Relaxed structures from a DFT study of AlH3(N(CH3)3) adsorbed on Al-terminated RuAl(100) precovered with 2.5 Me-amd per nm²

They can include metastable forms and reference structures, such as a clean host or a free molecule. Learned potentials proposed many of the starting structures, and made any amorphous part.

A slab (Al73C19H48N9Ru54), relaxed in rev-vdW-DF2 with the first 72 atoms held:
203
Lattice="12.6974 0 0 0 12.6974 0 0 0 30" pbc="T T F"
Al 0 0 6
Al 4.233 0 6
Al 8.465 0 6
Al 2.116 2.116 6
Al 6.349 2.116 6
Al 10.581 2.116 6
Al 0 4.233 6
Al 4.233 4.233 6
Al 8.465 4.233 6
Al 2.116 6.349 6
Al 6.349 6.349 6
Al 10.581 6.349 6
Al 0 8.465 6
Al 4.233 8.465 6
Al 8.465 8.465 6
Al 2.116 10.581 6
Al 6.349 10.581 6
Al 10.581 10.581 6
Ru 2.116 0 7.496
Ru 6.349 0 7.496
Ru 10.581 0 7.496
Ru 0 2.116 7.496
Ru 4.233 2.116 7.496
Ru 8.465 2.116 7.496
Ru 2.116 4.233 7.496
Ru 6.349 4.233 7.496
Ru 10.581 4.233 7.496
Ru 0 6.349 7.496
Ru 4.233 6.349 7.496
Ru 8.465 6.349 7.496
Ru 2.116 8.465 7.496
Ru 6.349 8.465 7.496
Ru 10.581 8.465 7.496
Ru 0 10.581 7.496
Ru 4.233 10.581 7.496
Ru 8.465 10.581 7.496
Al 0 0 8.993
Al 4.233 0 8.993
Al 8.465 0 8.993
Al 2.116 2.116 8.993
Al 6.349 2.116 8.993
Al 10.581 2.116 8.993
Al 0 4.233 8.993
Al 4.233 4.233 8.993
Al 8.465 4.233 8.993
Al 2.116 6.349 8.993
Al 6.349 6.349 8.993
Al 10.581 6.349 8.993
Al 0 8.465 8.993
Al 4.233 8.465 8.993
Al 8.465 8.465 8.993
Al 2.116 10.581 8.993
Al 6.349 10.581 8.993
Al 10.581 10.581 8.993
Ru 2.116 0 10.489
Ru 6.349 0 10.489
Ru 10.581 0 10.489
Ru 0 2.116 10.489
Ru 4.233 2.116 10.489
Ru 8.465 2.116 10.489
Ru 2.116 4.233 10.489
Ru 6.349 4.233 10.489
Ru 10.581 4.233 10.489
Ru 0 6.349 10.489
Ru 4.233 6.349 10.489
Ru 8.465 6.349 10.489
Ru 2.116 8.465 10.489
Ru 6.349 8.465 10.489
Ru 10.581 8.465 10.489
Ru 0 10.581 10.489
Ru 4.233 10.581 10.489
Ru 8.465 10.581 10.489
Al 10.571 2.119 11.939
Al 10.574 10.578 11.949
Al 12.69 12.694 11.945
Al 2.127 2.131 11.97
Al 6.361 2.137 11.972
Al 0.014 4.249 11.98
Al 4.216 4.234 11.98
Al 8.449 4.213 11.972
Al 2.126 6.327 11.988
Al 6.348 6.369 11.976
Al 10.583 6.358 11.952
Al 8.473 8.45 11.981
Al 4.239 8.459 11.962
Al 12.693 8.457 11.966
Al 2.127 10.575 11.957
Al 6.339 10.601 11.983
Al 4.241 12.691 11.951
Al 8.456 12.681 11.968
Ru 6.374 0.03 13.522
Ru 10.547 0.002 13.493
Ru 4.273 2.129 13.494
Ru 8.452 2.083 13.526
Ru 12.69 2.124 13.479
Ru 10.541 4.234 13.495
Ru 6.364 4.273 13.542
Ru 4.268 6.323 13.533
Ru 8.439 6.319 13.521
Ru 0.014 6.372 13.532
Ru 2.104 8.486 13.493
Ru 6.373 8.507 13.524
Ru 10.591 8.474 13.528
Ru 0.011 10.564 13.501
Ru 8.445 10.554 13.526
Ru 2.107 12.654 13.499
Ru 4.23 10.584 13.556
Ru 2.102 4.231 13.669
Al 4.254 0.02 14.713
Al 12.668 -0.001 14.726
Al 10.573 2.12 14.726
Al 10.57 6.358 14.707
Al 4.232 8.446 14.723
Al 10.584 10.594 14.717
Al 2.134 2.025 14.764
Al 12.573 4.251 14.841
Al 2.151 6.449 14.838
Al 6.392 2.17 14.927
Al 4.306 4.207 14.876
Al 8.436 4.179 14.934
Al 8.467 8.418 14.922
Al 0.035 8.486 14.941
Al 2.083 10.542 14.934
Al 6.368 10.644 14.938
Al 8.437 12.641 14.94
Al 6.382 6.433 14.956
Al 2.047 4.294 16.365
H 0.25 4.317 16.534
H 3.809 4.128 16.608
H 2.159 5.994 16.646
N 6.537 2.427 16.888
N 8.351 3.911 16.895
N 6.52 6.788 16.91
N 8.417 8.16 16.883
N 0.369 8.595 16.9
N 1.746 10.495 16.888
N 6.502 10.912 16.898
N 8.366 12.337 16.902
H 4.658 1.553 17.002
H 12.346 6.636 17.007
H 10.135 9.347 16.979
H 4.605 10.051 17.023
H 2.845 12.267 17.015
H 9.935 1.011 17.051
H 9.855 5.352 17.05
H 4.567 6.077 17.074
C 7.475 3.126 17.542
C 7.501 7.443 17.547
C 1.032 9.568 17.543
C 7.466 11.581 17.551
C 9.413 0.282 17.691
C 5.521 1.731 17.666
C 9.367 4.596 17.685
C 5.436 6.251 17.723
C 12.668 7.434 17.693
C 9.435 8.846 17.666
C 5.455 10.27 17.689
C 2.237 11.624 17.67
H 5.861 0.746 18.03
H 1.135 1.798 17.969
H 10.165 3.908 18.029
H 10.182 12.261 18.04
H 2.904 1.924 18.133
H 5.78 9.311 18.129
H 1.407 12.248 18.05
H 5.694 5.279 18.185
H 0.822 7.04 18.271
H 10.037 8.152 18.275
H 9.012 9.607 18.34
H 11.837 7.638 18.391
H 5.158 2.319 18.525
H 12.421 3.624 18.5
N 1.833 3.709 18.507
H 5.114 6.947 18.52
H 5.078 10.918 18.499
H 2.86 11.322 18.529
H 9.024 0.828 18.565
C 1.948 2.239 18.565
H 8.955 5.118 18.563
H 3.881 4.058 18.865
H 0.403 5.178 19.039
C 7.558 3.034 19.056
C 0.527 4.091 19.083
C 7.575 7.372 19.063
C 0.979 9.644 19.055
C 7.532 11.493 19.067
H 2.812 5.435 19.226
C 2.912 4.342 19.29
H 7.097 2.117 19.434
H 8.6 3.054 19.396
H 7.091 6.469 19.448
H 8.615 7.376 19.41
H 7.079 10.569 19.439
H 0.702 10.659 19.375
H 8.566 11.533 19.427
H 7.045 3.887 19.535
H 7.079 8.238 19.535
H 0.255 8.948 19.485
H 1.967 9.428 19.497
H 6.993 12.333 19.539
H 1.877 1.884 19.612
H 0.469 3.756 20.136
H 2.859 4.028 20.35

A slab (Al73C19H48N9Ru54), relaxed in rev-vdW-DF2 with the first 72 atoms held:
203
Lattice="12.6974 0 0 0 12.6974 0 0 0 30" pbc="T T F"
Al 0 0 6
Al 4.233 0 6
Al 8.465 0 6
Al 2.116 2.116 6
Al 6.349 2.116 6
Al 10.581 2.116 6
Al 0 4.233 6
Al 4.233 4.233 6
Al 8.465 4.233 6
Al 2.116 6.349 6
Al 6.349 6.349 6
Al 10.581 6.349 6
Al 0 8.465 6
Al 4.233 8.465 6
Al 8.465 8.465 6
Al 2.116 10.581 6
Al 6.349 10.581 6
Al 10.581 10.581 6
Ru 2.116 0 7.496
Ru 6.349 0 7.496
Ru 10.581 0 7.496
Ru 0 2.116 7.496
Ru 4.233 2.116 7.496
Ru 8.465 2.116 7.496
Ru 2.116 4.233 7.496
Ru 6.349 4.233 7.496
Ru 10.581 4.233 7.496
Ru 0 6.349 7.496
Ru 4.233 6.349 7.496
Ru 8.465 6.349 7.496
Ru 2.116 8.465 7.496
Ru 6.349 8.465 7.496
Ru 10.581 8.465 7.496
Ru 0 10.581 7.496
Ru 4.233 10.581 7.496
Ru 8.465 10.581 7.496
Al 0 0 8.993
Al 4.233 0 8.993
Al 8.465 0 8.993
Al 2.116 2.116 8.993
Al 6.349 2.116 8.993
Al 10.581 2.116 8.993
Al 0 4.233 8.993
Al 4.233 4.233 8.993
Al 8.465 4.233 8.993
Al 2.116 6.349 8.993
Al 6.349 6.349 8.993
Al 10.581 6.349 8.993
Al 0 8.465 8.993
Al 4.233 8.465 8.993
Al 8.465 8.465 8.993
Al 2.116 10.581 8.993
Al 6.349 10.581 8.993
Al 10.581 10.581 8.993
Ru 2.116 0 10.489
Ru 6.349 0 10.489
Ru 10.581 0 10.489
Ru 0 2.116 10.489
Ru 4.233 2.116 10.489
Ru 8.465 2.116 10.489
Ru 2.116 4.233 10.489
Ru 6.349 4.233 10.489
Ru 10.581 4.233 10.489
Ru 0 6.349 10.489
Ru 4.233 6.349 10.489
Ru 8.465 6.349 10.489
Ru 2.116 8.465 10.489
Ru 6.349 8.465 10.489
Ru 10.581 8.465 10.489
Ru 0 10.581 10.489
Ru 4.233 10.581 10.489
Ru 8.465 10.581 10.489
Al 2.109 2.118 11.937
Al 2.117 6.358 11.949
Al 2.109 10.579 11.948
Al 4.226 12.696 11.944
Al 6.361 2.13 11.973
Al 10.593 2.137 11.973
Al 4.247 4.249 11.979
Al 8.448 4.234 11.983
Al 12.677 4.215 11.97
Al 6.362 6.326 11.991
Al 10.577 6.369 11.978
Al 0.006 8.45 11.98
Al 4.23 8.46 11.962
Al 8.471 8.458 11.966
Al 6.362 10.572 11.959
Al 10.571 10.6 11.984
Al 8.474 12.69 11.952
Al 12.687 12.681 11.968
Ru 2.082 0.002 13.492
Ru 10.607 0.029 13.524
Ru 4.226 2.126 13.482
Ru 8.509 2.129 13.495
Ru 12.687 2.085 13.519
Ru 2.074 4.235 13.485
Ru 10.593 4.275 13.548
Ru 8.499 6.32 13.544
Ru 12.669 6.32 13.518
Ru 4.248 6.379 13.524
Ru 2.127 8.474 13.523
Ru 6.337 8.482 13.499
Ru 10.604 8.505 13.527
Ru 4.245 10.565 13.497
Ru 12.678 10.553 13.525
Ru 6.341 12.653 13.496
Ru 8.464 10.584 13.561
Ru 6.331 4.225 13.674
Al 8.488 0.022 14.716
Al 2.108 2.123 14.72
Al 2.106 6.358 14.699
Al 8.464 8.446 14.728
Al 2.119 10.592 14.716
Al 4.204 12.694 14.721
Al 6.372 2.013 14.774
Al 4.1 4.267 14.831
Al 10.636 2.171 14.925
Al 8.532 4.201 14.886
Al 12.673 4.182 14.927
Al 6.376 6.438 14.85
Al 0.003 8.415 14.916
Al 4.266 8.491 14.937
Al 6.317 10.544 14.935
Al 10.606 10.642 14.942
Al 12.673 12.642 14.937
Al 10.617 6.434 14.969
Al 6.255 4.248 16.367
H 4.449 4.403 16.521
H 8.009 4.119 16.636
H 6.368 5.952 16.662
N 10.821 2.41 16.883
N 12.605 3.926 16.883
N 10.743 6.804 16.929
N 12.653 8.155 16.872
N 4.572 8.628 16.892
N 5.972 10.513 16.89
N 10.755 10.902 16.906
N 12.614 12.335 16.898
H 1.487 1.008 17.044
H 8.909 1.617 17.041
H 1.326 5.451 17.044
H 3.886 6.658 17.008
H 1.843 9.046 16.963
H 8.868 10.019 17.028
H 7.155 12.23 17.037
H 8.841 5.957 17.052
C 11.75 3.121 17.534
C 5.227 9.605 17.538
H 4.974 1.662 17.586
C 9.828 1.671 17.649
C 11.711 7.489 17.555
C 0.991 8.843 17.631
C 11.716 11.58 17.553
C 0.97 0.274 17.683
C 0.899 4.65 17.669
C 9.645 6.269 17.729
C 4.152 7.478 17.694
C 9.702 10.274 17.7
C 6.499 11.622 17.679
H 10.144 0.635 17.853
H 3.799 2.952 17.917
H 1.743 4.006 17.986
H 0.644 9.811 18.029
H 1.741 12.249 18.019
H 5.697 12.292 18.041
H 10.03 9.337 18.185
H 7.25 1.914 18.335
C 4.697 2.451 18.301
H 9.935 5.378 18.32
H 4.976 7.116 18.326
H 3.279 7.68 18.335
N 5.802 3.429 18.398
H 9.21 7.022 18.413
H 1.372 8.247 18.476
H 9.301 10.948 18.476
H 0.59 0.812 18.566
H 9.564 2.159 18.597
H 0.473 5.128 18.564
H 7.087 11.291 18.552
H 4.493 5.012 18.854
C 6.981 2.763 18.974
C 11.855 3.029 19.047
H 7.822 3.468 18.998
C 5.124 9.703 19.047
C 11.777 7.515 19.072
C 11.785 11.517 19.071
H 4.49 2.01 19.295
C 5.389 4.541 19.275
H 6.196 5.286 19.328
H 4.902 10.736 19.347
H 11.413 2.106 19.434
H 0.207 3.058 19.367
H 12.686 6.999 19.419
H 4.338 9.059 19.45
H 0.126 11.471 19.421
H 11.344 3.878 19.533
H 10.921 7.027 19.542
H 11.844 8.543 19.452
H 6.076 9.425 19.53
H 11.254 10.647 19.468
H 11.332 12.415 19.524
H 6.764 2.402 19.997
H 5.167 4.167 20.292

A slab (Al73C19H48N9Ru54), relaxed in rev-vdW-DF2 with the first 72 atoms held:
203
Lattice="12.6974 0 0 0 12.6974 0 0 0 30" pbc="T T F"
Al 0 0 6
Al 4.233 0 6
Al 8.465 0 6
Al 2.116 2.116 6
Al 6.349 2.116 6
Al 10.581 2.116 6
Al 0 4.233 6
Al 4.233 4.233 6
Al 8.465 4.233 6
Al 2.116 6.349 6
Al 6.349 6.349 6
Al 10.581 6.349 6
Al 0 8.465 6
Al 4.233 8.465 6
Al 8.465 8.465 6
Al 2.116 10.581 6
Al 6.349 10.581 6
Al 10.581 10.581 6
Ru 2.116 0 7.496
Ru 6.349 0 7.496
Ru 10.581 0 7.496
Ru 0 2.116 7.496
Ru 4.233 2.116 7.496
Ru 8.465 2.116 7.496
Ru 2.116 4.233 7.496
Ru 6.349 4.233 7.496
Ru 10.581 4.233 7.496
Ru 0 6.349 7.496
Ru 4.233 6.349 7.496
Ru 8.465 6.349 7.496
Ru 2.116 8.465 7.496
Ru 6.349 8.465 7.496
Ru 10.581 8.465 7.496
Ru 0 10.581 7.496
Ru 4.233 10.581 7.496
Ru 8.465 10.581 7.496
Al 0 0 8.993
Al 4.233 0 8.993
Al 8.465 0 8.993
Al 2.116 2.116 8.993
Al 6.349 2.116 8.993
Al 10.581 2.116 8.993
Al 0 4.233 8.993
Al 4.233 4.233 8.993
Al 8.465 4.233 8.993
Al 2.116 6.349 8.993
Al 6.349 6.349 8.993
Al 10.581 6.349 8.993
Al 0 8.465 8.993
Al 4.233 8.465 8.993
Al 8.465 8.465 8.993
Al 2.116 10.581 8.993
Al 6.349 10.581 8.993
Al 10.581 10.581 8.993
Ru 2.116 0 10.489
Ru 6.349 0 10.489
Ru 10.581 0 10.489
Ru 0 2.116 10.489
Ru 4.233 2.116 10.489
Ru 8.465 2.116 10.489
Ru 2.116 4.233 10.489
Ru 6.349 4.233 10.489
Ru 10.581 4.233 10.489
Ru 0 6.349 10.489
Ru 4.233 6.349 10.489
Ru 8.465 6.349 10.489
Ru 2.116 8.465 10.489
Ru 6.349 8.465 10.489
Ru 10.581 8.465 10.489
Ru 0 10.581 10.489
Ru 4.233 10.581 10.489
Ru 8.465 10.581 10.489
Al 6.349 2.114 11.937
Al 4.23 12.691 11.941
Al 8.479 12.689 11.948
Al 12.691 0.001 11.956
Al 2.095 2.129 11.981
Al 10.58 2.109 11.964
Al 0.017 4.239 11.988
Al 8.473 4.242 11.961
Al 4.218 4.252 11.979
Al 2.114 6.333 11.985
Al 6.346 6.358 11.952
Al 10.582 6.351 11.959
Al 0.026 8.463 11.982
Al 4.25 8.471 11.977
Al 8.487 8.457 11.98
Al 2.097 10.564 11.972
Al 6.33 10.575 11.964
Al 10.564 10.591 11.982
Ru 10.584 0.001 13.545
Ru 4.227 2.13 13.477
Ru 8.474 2.126 13.48
Ru 12.647 2.137 13.524
Ru 6.382 4.227 13.499
Ru 10.563 4.217 13.517
Ru 8.466 6.343 13.538
Ru 0.014 6.364 13.523
Ru 4.223 6.386 13.521
Ru 2.161 8.48 13.54
Ru 6.387 8.502 13.516
Ru 10.617 8.487 13.517
Ru 4.199 10.568 13.537
Ru 8.434 10.563 13.523
Ru 12.661 10.562 13.533
Ru 2.115 12.655 13.49
Ru 6.346 12.669 13.475
Ru 2.123 4.224 13.658
Al 0.009 0.001 14.727
Al 4.239 0.01 14.715
Al 8.46 0.009 14.71
Al 6.35 2.088 14.714
Al 6.337 6.376 14.701
Al 10.59 6.353 14.721
Al 2.086 2.021 14.814
Al 4.341 4.262 14.832
Al 8.473 4.193 14.928
Al 12.618 4.256 14.88
Al 2.119 6.42 14.859
Al 0.057 8.48 14.932
Al 8.527 8.476 14.921
Al 2.054 10.537 14.943
Al 6.309 10.583 14.924
Al 10.515 10.558 14.935
Al 10.52 2.142 14.951
Al 4.319 8.508 14.957
Al 2.167 4.223 16.4
H 3.993 4.344 16.518
H 0.385 4.26 16.642
H 2.104 5.932 16.644
N 10.328 2.446 16.905
N 8.411 3.799 16.876
H 7.945 6.682 16.95
N 0.329 8.575 16.893
N 8.794 8.569 16.876
N 4.692 8.689 16.91
N 1.75 10.441 16.902
N 10.206 10.435 16.891
N 6.045 10.598 16.881
H 6.579 4.808 16.962
H 12.187 6.666 16.997
H 7.356 12.221 16.996
H 12.324 1.846 17.062
H 4.062 6.714 17.071
H 3.116 12.011 17.065
H 11.543 12.023 17.055
C 9.319 3.066 17.535
C 0.999 9.533 17.547
C 9.454 9.531 17.534
C 5.325 9.685 17.546
C 7.236 4.231 17.629
C 8.194 7.491 17.65
C 6.657 11.675 17.649
C 11.479 2.086 17.728
C 12.404 7.507 17.673
C 4.185 7.591 17.721
C 2.384 11.485 17.699
C 10.823 11.483 17.688
H 4.415 2.625 17.8
H 2.98 1.587 17.954
H 6.635 3.373 17.988
H 1.657 12.249 18.047
H 10.082 12.23 18.035
H 5.917 12.421 18.005
H 11.45 7.818 18.137
H 3.192 7.803 18.163
H 7.258 7.788 18.161
H 11.786 2.939 18.348
H 11.307 1.217 18.387
C 3.546 2.398 18.432
H 8.887 7.064 18.399
N 2.684 3.595 18.529
H 7.488 4.859 18.502
H 0.375 7.11 18.458
H 4.879 7.307 18.532
H 7.23 11.313 18.519
H 4.327 4.912 18.57
H 2.922 11.096 18.578
H 11.37 11.1 18.566
H 1.007 2.397 18.931
C 9.173 2.93 19.038
C 9.354 9.608 19.047
C 0.915 9.601 19.062
C 5.231 9.785 19.059
C 3.436 4.69 19.169
H 2.804 5.588 19.216
H 8.157 2.589 19.286
C 1.506 3.277 19.349
H 0.809 4.127 19.339
H 3.882 2.084 19.439
H 8.494 9.048 19.427
H 0.038 9.071 19.444
H 4.354 9.256 19.446
H 0.862 10.641 19.407
H 9.26 10.649 19.382
H 5.165 10.833 19.377
H 9.881 2.217 19.466
H 9.314 3.901 19.541
H 1.807 9.15 19.531
H 10.258 9.197 19.529
H 6.122 9.356 19.548
H 3.74 4.4 20.193
H 1.806 3.06 20.392

A slab (Al73C19H48N9Ru54), relaxed in rev-vdW-DF2 with the first 72 atoms held:
203
Lattice="12.6974 0 0 0 12.6974 0 0 0 30" pbc="T T F"
Al 0 0 6
Al 4.233 0 6
Al 8.465 0 6
Al 2.116 2.116 6
Al 6.349 2.116 6
Al 10.581 2.116 6
Al 0 4.233 6
Al 4.233 4.233 6
Al 8.465 4.233 6
Al 2.116 6.349 6
Al 6.349 6.349 6
Al 10.581 6.349 6
Al 0 8.465 6
Al 4.233 8.465 6
Al 8.465 8.465 6
Al 2.116 10.581 6
Al 6.349 10.581 6
Al 10.581 10.581 6
Ru 2.116 0 7.496
Ru 6.349 0 7.496
Ru 10.581 0 7.496
Ru 0 2.116 7.496
Ru 4.233 2.116 7.496
Ru 8.465 2.116 7.496
Ru 2.116 4.233 7.496
Ru 6.349 4.233 7.496
Ru 10.581 4.233 7.496
Ru 0 6.349 7.496
Ru 4.233 6.349 7.496
Ru 8.465 6.349 7.496
Ru 2.116 8.465 7.496
Ru 6.349 8.465 7.496
Ru 10.581 8.465 7.496
Ru 0 10.581 7.496
Ru 4.233 10.581 7.496
Ru 8.465 10.581 7.496
Al 0 0 8.993
Al 4.233 0 8.993
Al 8.465 0 8.993
Al 2.116 2.116 8.993
Al 6.349 2.116 8.993
Al 10.581 2.116 8.993
Al 0 4.233 8.993
Al 4.233 4.233 8.993
Al 8.465 4.233 8.993
Al 2.116 6.349 8.993
Al 6.349 6.349 8.993
Al 10.581 6.349 8.993
Al 0 8.465 8.993
Al 4.233 8.465 8.993
Al 8.465 8.465 8.993
Al 2.116 10.581 8.993
Al 6.349 10.581 8.993
Al 10.581 10.581 8.993
Ru 2.116 0 10.489
Ru 6.349 0 10.489
Ru 10.581 0 10.489
Ru 0 2.116 10.489
Ru 4.233 2.116 10.489
Ru 8.465 2.116 10.489
Ru 2.116 4.233 10.489
Ru 6.349 4.233 10.489
Ru 10.581 4.233 10.489
Ru 0 6.349 10.489
Ru 4.233 6.349 10.489
Ru 8.465 6.349 10.489
Ru 2.116 8.465 10.489
Ru 6.349 8.465 10.489
Ru 10.581 8.465 10.489
Ru 0 10.581 10.489
Ru 4.233 10.581 10.489
Ru 8.465 10.581 10.489
Al 2.116 2.116 11.945
Al 8.464 8.465 11.946
Al 8.463 0.011 11.959
Al 6.365 2.104 11.983
Al 10.567 2.127 11.983
Al 4.231 4.245 11.96
Al 8.467 4.221 11.958
Al 12.687 4.234 11.964
Al 6.35 6.338 11.96
Al 10.591 6.346 11.964
Al 2.115 6.36 11.958
Al 0.015 8.454 11.983
Al 4.218 8.477 11.984
Al 2.118 10.57 11.959
Al 6.339 10.583 11.965
Al 10.579 10.593 11.96
Al 0.002 12.686 11.96
Al 4.242 12.695 11.964
Ru 2.148 0.003 13.504
Ru 10.587 0.031 13.539
Ru 4.246 2.109 13.497
Ru 12.685 2.124 13.5
Ru 2.084 4.229 13.503
Ru 6.343 4.203 13.537
Ru 10.6 4.251 13.536
Ru 12.678 6.328 13.534
Ru 4.238 6.38 13.54
Ru 8.496 6.352 13.503
Ru 6.335 8.474 13.503
Ru 10.593 8.456 13.498
Ru 12.692 10.55 13.539
Ru 4.251 10.602 13.536
Ru 8.432 10.578 13.506
Ru 6.331 12.676 13.535
Ru 8.467 2.116 13.572
Ru 2.116 8.465 13.571
Al 0.027 0 14.74
Al 2.117 2.116 14.731
Al 4.206 4.232 14.739
Al 8.482 4.243 14.731
Al 2.098 6.339 14.73
Al 6.375 6.35 14.741
Al 8.465 8.465 14.733
Al 2.134 10.592 14.734
Al 10.555 10.58 14.739
Al 8.448 12.688 14.732
Al 4.268 0.033 14.934
Al 6.323 2.059 14.936
Al 10.613 2.174 14.945
Al 12.663 4.202 14.936
Al 10.615 6.378 14.935
Al 12.667 8.404 14.94
Al 4.26 8.525 14.946
Al 6.312 10.549 14.943
N 4.364 0.328 16.885
N 6.037 1.977 16.893
N 10.916 2.256 16.904
N 12.557 3.938 16.893
N 10.71 6.653 16.889
N 12.369 8.313 16.894
N 4.528 8.63 16.904
N 6.19 10.291 16.9
H 9.296 0.959 17.124
H 7.746 3.147 17.124
H 9.643 4.876 17.11
H 0.919 5.723 17.095
H 2.858 7.397 17.113
H 1.35 9.535 17.124
H 3.264 11.267 17.128
H 7.279 12.058 17.096
C 5.079 1.27 17.514
C 11.848 2.995 17.529
C 11.422 7.598 17.522
C 5.454 9.369 17.538
C 10.163 1.297 17.713
C 6.843 2.891 17.7
C 0.707 4.821 17.692
C 9.848 5.789 17.692
C 3.729 7.709 17.711
C 0.449 9.257 17.695
C 7.039 11.17 17.702
C 3.477 12.19 17.693
H 6.323 3.842 17.926
H 8.873 6.256 17.932
H 12.598 10.194 17.906
H 2.505 12.672 17.912
H 10.752 0.398 17.973
H 1.681 4.362 17.954
H 4.281 6.788 17.983
H 7.997 10.696 17.992
H 9.77 1.743 18.643
H 7.18 2.436 18.647
H 0.214 5.163 18.618
H 10.327 5.468 18.633
H 3.343 8.176 18.633
H 0.795 8.818 18.648
H 6.533 11.534 18.613
H 3.935 11.877 18.647
C 4.761 1.574 18.965
C 12.123 2.716 18.994
C 11.129 7.898 18.977
C 5.682 9.126 19.017
H 3.695 1.404 19.16
H 12.107 1.632 19.176
H 4.991 2.617 19.211
H 5.604 8.055 19.244
H 11.228 8.971 19.181
H 0.406 3.099 19.298
H 10.113 7.594 19.251
H 6.673 9.466 19.334
H 0.301 12.139 19.522
H 11.361 3.177 19.646
H 4.927 9.644 19.633
H 5.335 0.932 19.656
H 11.83 7.379 19.654
H 2.373 10.607 20.501
Al 0.868 11.162 20.666
H 1.717 1.359 20.778
H 3.073 0.393 21.427
H 12.508 10.191 21.398
H 12.17 0.989 21.586
C 2.123 0.882 21.679
N 1.165 12.559 22.162
C 12.567 0.503 22.487
H 2.298 1.648 22.455
H 11.858 12.432 22.82
H 2.659 11.401 23.103
H 0.002 1.257 23.282
C 1.709 11.885 23.363
H 0.998 11.12 23.698
H 1.876 12.616 24.173
